Crystal & Space group & System & Theory & Remark & Result \\
\hline
4H-silicon carbide & - & +0.8% biaxial strain parallel to (0001) & Tersoff (force field) & - & strain energy 2.412 meV per atom; mean in-plane stress σ$_∥$ (positive = tensile) 4.718 GPa \\
SiGe & P2$_1$/m & -2.4% biaxial strain parallel to (001) & Tersoff (force field) & - & strain energy 15.27 meV per atom; mean in-plane stress σ$_∥$ (positive = tensile) -4.942 GPa \\
MgCd$_7$Se$_3$Te$_5$ & Cm & uniaxial strain ∥ [010]: -0.5% & PET-OMAD-S (machine-learned potential) & - & strain energy 0.085 meV per atom; stress along the uniaxial loading direction (positive for tension) -0.178 GPa \\
MgGeN2 & R3m & +1.6% biaxial strain in the (0001) plane, other dimensions held & r2SCAN & - & strain energy 6.547 meV per atom; mean in-plane stress σ$_∥$ (positive = tensile) 5.585 GPa \\
NbTi5O12 & C2/m & -2.4% biaxial strain in the (001) plane, other dimensions held & PET-MAD-S 1.6 (machine-learned potential) & - & strain energy 20.20 meV per atom; mean in-plane stress σ$_∥$ (positive = tensile) -13.46 GPa \\
C14 Laves phase TiFe$_2$ & P6$_3$/mmc & -2% biaxial strain parallel to (11$\bar{2}$0) & PBEsol & doubtful & strain energy 11.15 meV per atom \\
Be$_4$I$_5$Br$_3$ & P1 & -1.5% biaxial strain parallel to (001) & PET-MAD-S 1.6+D3(BJ) (machine-learned potential) & - & strain energy 0.897 meV per atom; mean in-plane stress σ$_∥$ (positive = tensile) -0.314 GPa \\
BaSrMo$_2$O$_6$ & P4/mmm & -3.6% biaxial strain parallel to (001) & PBEsol & doubtful & strain energy 53.94 meV per atom \\
MgAl & P2/m & uniaxial strain ∥ [001]: -0.5% & MEAM (force field) & - & strain energy 0.106 meV per atom; stress along the uniaxial loading direction (positive for tension) -0.344 GPa \\
cubic CsPbF3 & Pm-3m & -0.5% uniaxial strain along [111] & PBE+D3(BJ) & - & strain energy 0.057 meV per atom; stress along the uniaxial loading direction (positive for tension) -0.153 GPa \\
Mg2Pb & Fm-3m & +3% uniaxial strain along [001] & r2SCAN & - & strain energy 5.028 meV per atom; stress along the uniaxial loading direction (positive for tension) 1.985 GPa \\
Zn5Ge & R32 & +2.25% biaxial strain in the (0001) plane & PBE & doubtful & strain energy 6.153 meV per atom \\
Ga$_3$AlSb$_4$ & Amm2 & uniaxial strain ∥ [010]: +2% & PBE & - & strain energy 2.726 meV per atom; stress along the uniaxial loading direction (positive for tension) 1.405 GPa \\
SnGeSi & Cm & +0.8% biaxial strain parallel to (001) & GFN1-xTB (tight binding) & - & strain energy 1.015 meV per atom; mean in-plane stress σ$_∥$ (positive = tensile) 0.780 GPa \\
Pt$_3$Fe & Cmmm & +4.5% biaxial strain parallel to (001) & PET-OMat-S (machine-learned potential) & - & strain energy 62.87 meV per atom; mean in-plane stress σ$_∥$ (positive = tensile) 14.70 GPa \\
In$_5$GaSb$_6$ & C2/m & strained +1.2% in shear between [010] and [001] & PBE & - & strain energy 0.138 meV per atom; shear stress component 0.111 GPa \\
β-silicon nitride & P6$_3$/m & strained +1.5% in shear between [1$\bar{1}$00] and [11$\bar{2}$0] & PET-OMat-S (machine-learned potential) & - & strain energy 0.839 meV per atom; shear stress component 1.684 GPa \\
Hf$_2$Ti$_3$N$_5$ & Immm & -0.8% biaxial strain parallel to (001) & CHGNet 0.3.0 (machine-learned potential) & - & strain energy 0.920 meV per atom; mean in-plane stress σ$_∥$ (positive = tensile) -1.889 GPa \\
HfSnO$_4$ & Cmmm & uniaxial strain ∥ [100]: +1.2% & PET-OMAD-S (machine-learned potential) & - & strain energy 1.790 meV per atom; stress along the uniaxial loading direction (positive for tension) 3.858 GPa \\
Ag2InN2I & I-4m2 & +1% biaxial strain in the (001) plane & SevenNet-0 (machine-learned potential) & - & strain energy 1.378 meV per atom; mean in-plane stress σ$_∥$ (positive = tensile) 1.204 GPa \\
HfZrN & Cmmm & -2.4% biaxial strain parallel to (100) & PBE & doubtful & strain energy 24.84 meV per atom \\
CoNiCu2 & P4mm & -2.4% biaxial strain in the (001) plane & EAM (force field) & - & strain energy 7.925 meV per atom; mean in-plane stress σ$_∥$ (positive = tensile) -4.901 GPa \\
Sn$_3$S$_2$Se$_4$ & C2/m & +0.5% biaxial strain parallel to (100) & optB88-vdW & - & strain energy 0.275 meV per atom; mean in-plane stress σ$_∥$ (positive = tensile) 0.320 GPa \\
MgNi$_3$O$_4$ & R$\bar{3}$m & +1.2% biaxial strain parallel to (11$\bar{2}$0) & rigid-ion Morse (force field) & - & strain energy 3.050 meV per atom; mean in-plane stress σ$_∥$ (positive = tensile) 4.312 GPa \\